Calculated properties

Within r²SCAN+rVV10 on a learned potential's paths, vacancy-mediated Cs self-diffusion in tetragonal Cs$_{10}$PdP$_{4}$S$_{16}$ in P4$_{2}$/mmc (ion charge: 1, path: the easiest that leads in all three directions) is found to have a 3D migration barrier of 0.68 eV. Vacancy-mediated W self-diffusion in tetragonal W$_{2}$B in I4/mcm (path: the easiest that leads in all three directions) was studied in r²SCAN on a learned potential's paths, where its 3D migration barrier equals 3.26 eV.